[r2SCAN] Mg5ZnSc3As6 in R3, rhombohedral (remark: doubtful: the cell and its end members may not have kept one structure): enthalpy of mixing ΔH_mix from the P-3m1 end members Mg2ScAs2 and Zn2ScAs2 = -1.179 meV atom⁻¹